Computed values

- Ba₂VSe₄ (P2₁/m, monoclinic): HSE06 calculated direct band gap 1.33 eV